MgYCu in Pbcm, magnesium-site gold, 1-in-8 replacement by optB88-vdW (remark: doubtful: it includes the strain energy of another functional's geometry) -> energy of substitution -1.34 eV
stannite-type Cu2HgSnTe4, tin-site tungsten, 1-in-4 replacement by HSE06 -> calculated energy gap between occupied and unoccupied states 0.000 eV